Calculated properties

monolayer ZrNCl on HfN(100)
functional: r²SCAN+rVV10 with HSE06 band edges
remark: this method failed a lab check: a barrier's change between two contacts, against spectra
electron barrier: -0.229 eV
hole barrier: 3.11 eV

Zr-ended SrZrO3(010) with an Ag(001) overlayer
functional: r²SCAN+rVV10 with HSE06 band edges
electron barrier: 1.98 eV

trigonal SnS2(0001)/rhombohedral Sb2Te3(0001) heterointerface
functional: r²SCAN+rVV10 with HSE06 band edges
valence offset (film less substrate): -2.08 eV
conduction offset (film less substrate): -0.00623 eV

cubic Li2S(110)/orthorhombic Bi2TeO5(100) heterointerface
functional: r²SCAN+rVV10 with HSE06 band edges
valence offset (film less substrate): 0.739 eV
conduction offset (film less substrate): 1.98 eV